First-principles data

[HSE06@PBE] rhombohedral GaInO3 (space group R32), uniaxial strain ε = +1.5% along [0001]: calculated band gap E_g = 3.17 eV; vs measured: unstrained GaInO3 (β-Ga2O3 type, C2/m): band gap = 3.3 eV (approximate)
[GW (G₀W₀@LDA)] tetragonal ZrO2: calculated band gap E_g = 5.69 eV; vs measured: band gap = 5.8 eV (tetragonal)
[DFT-r2SCAN] rhombohedral HfZr2Nb2N5 (space group R3m), -1.6% equibiaxial strain in (0001): calculated band gap E_g = 0.00 eV
[r2SCAN+D3(BJ)] CaCu5-type SrCu5 (space group P6/mmm): calculated band gap E_g = 0.00 eV
[HSE06@PBE] hexagonal Ge3N4 (space group P63/m), P = 20 GPa: calculated band gap E_g = 4.62 eV
[DFT-PBEsol] monoclinic Si2CGe (space group Cm), -1% equibiaxial strain in (010): calculated band gap E_g = 0.00 eV
[GLLB-SC] chalcopyrite CuAlS2: calculated band gap E_g = 3.66 eV; vs measured: band gap = 3.5 eV (chalcopyrite, 298 K)
[DFT-r2SCAN] W2Mo2S3Se5 (space group P3m1): calculated band gap E_g = 0.71 eV